Q: What does DFT (PBEsol) give for the (110) facet of C11b WSi2 (11.3 Å thick layer)?
A: The density of states N(E) averaged over approximately EF ± 0.2 eV is 0.474 states/eV per atom.

Task: estimate the PBE+D3 result for the (11-20) facet of HgZnO2 [P3m1, no. 156] (8.3 Å thick layer).
Answer: CBM depth below vacuum 4.83 eV

Task: estimate the HSE06@PBE result for the (100) facet of GaAlP2 [P-4m2, no. 115] (17.5 Å thick layer).
Answer: CBM depth below vacuum 4.07 eV

Q: What does PBEsol+U give for MnS [R-3m, no. 166]?
A: The highest spin magnetic moment among all atomic sites is 4.427 Bohr magnetons.
In the lab, MnS (α, Fm-3m) shows an ordered moment of 5 μB (for Mn, low temperature, neutron diffraction).